First-principles data

CdSnSbAs (space group Cc, no. 9) was studied in HSE06 hybrid DFT, where its calculated band gap equals 0.18 eV.
La<sub>2</sub>NiPdGe<sub>2</sub> (space group P-6m2, no. 187) was studied in HSE06 hybrid DFT, where its calculated band gap equals 0.00 eV.
PdPS (space group Pca21) was studied in r2SCAN meta-GGA, where its calculated band gap equals 0.00 eV. Experimentally, PdPS (Pbcn) has an optical gap of 1.38 eV (single crystal, 298 K, optical transmission).
Sr<sub>2</sub>LaBiO<sub>6</sub> (space group C2/m, no. 12) was studied in HSE06 hybrid DFT, where its calculated band gap equals 3.39 eV.
AlTaO<sub>4</sub> (space group Pnc2, no. 30) was studied in r2SCAN meta-GGA, where its calculated band gap equals 4.15 eV.
Within HSE06 hybrid DFT, AgBi2O3F (space group P21/m) is found to have a calculated band gap of 2.50 eV.
Within r2SCAN meta-GGA, VRuRhGa (space group P4mm, no. 99) is found to have a calculated band gap of 0.00 eV.
Within HSE06 hybrid DFT, Rb<sub>3</sub>GeSe<sub>3</sub> (space group C2/m, no. 12) is found to have a calculated band gap of 2.72 eV.
AlPS<sub>4</sub> (space group P-1, no. 2) was studied in HSE06 hybrid DFT, where its calculated band gap equals 3.42 eV.
O8PbPuV2 (space group C2/m, no. 12) was studied in HSE06 hybrid DFT, where its calculated band gap equals 2.81 eV.
NaPdPtO<sub>4</sub> (space group Imma, no. 74) was studied in HSE06 hybrid DFT, where its calculated band gap equals 2.03 eV.
Na4NdHo3Te8 (space group R-3m) was studied in HSE06 hybrid DFT (remark: 4f levels left out), where its calculated band gap equals 1.75 eV.
Within HSE06 hybrid DFT, Ag<sub>7</sub>Se<sub>3</sub>F (space group Cm, no. 8) is found to have a calculated band gap of 0.00 eV.
Within HSE06 hybrid DFT, NaSn2MoF8 (space group P-1) is found to have a calculated band gap of 3.42 eV.
Within r2SCAN meta-GGA, Co<sub>2</sub>RhIrSe<sub>8</sub> (space group P2/m, no. 10) is found to have a calculated band gap of 0.00 eV.
Within HSE06 hybrid DFT, Pb<sub>2</sub>HgO<sub>2</sub>I<sub>2</sub> (space group C2/m, no. 12) is found to have a calculated band gap of 2.64 eV.
LaNiPdSnSb (space group P4/nmm) was studied in HSE06 hybrid DFT, where its calculated band gap equals 0.00 eV.
Within r2SCAN meta-GGA, SrSc2(SeO3)4 (space group P-1) is found to have a calculated band gap of 4.53 eV.
TlIn2AlF6 (space group P-1) was studied in HSE06 hybrid DFT, where its calculated band gap equals 2.85 eV.
Within HSE06 hybrid DFT, RbAuPo (space group Pmma) is found to have a calculated band gap of 1.30 eV.
Within r2SCAN meta-GGA, Mg3AgZn2 (space group Cmmm) is found to have a calculated band gap of 0.00 eV.
Within r2SCAN meta-GGA, La<sub>6</sub>Mg<sub>5</sub>Ga (space group Cmmm, no. 65) is found to have a calculated band gap of 0.00 eV.
C<sub>10</sub>H<sub>11</sub>NO<sub>4</sub> (space group P-1, no. 2) was studied in HSE06 hybrid DFT, where its calculated band gap equals 3.78 eV.
Within r2SCAN meta-GGA, MnCo<sub>4</sub>Al<sub>3</sub> (space group Pmmm, no. 47) is found to have a calculated band gap of 0.00 eV.